Experimentally, HgIn2Te4 (I-4) has a density of 6.595 g/cm³ (tetragonal, chalcopyrite type, calculated from lattice parameters). When defect chalcopyrite HgIn₂Te₄ is calculated with r²SCAN, the density is 6.15 g/cm³, the energy above competing phases is -16 meV/atom and the cohesive energy is 2.46 eV/atom. We ran r²SCAN on interstitial Cu in Zr6ON [R32] and found that its binding energy of one added Cu atom is -1.49 eV, its volume that one added Cu atom takes up is 15.0 Å³ and its change of the cell's net moment with one Cu atom added is 0.00 μB.